| formula | space group | system | functional | Ru Mössbauer shift δ (w.r.t. Ru metal) [mm/s] | Mössbauer quadrupole coupling of ruthenium [mm/s] | electric field gradient (EFG) V_zz at ruthenium nuclei [×10²¹ V/m²] | ruthenium electric field gradient (EFG) asymmetry parameter |
|---|---|---|---|---|---|---|---|
| CaBiRuO₆ | P-31c | 99Ru Mössbauer parameters | r²SCAN | 0.13 | 0.06 | 0.79 | 0.27 |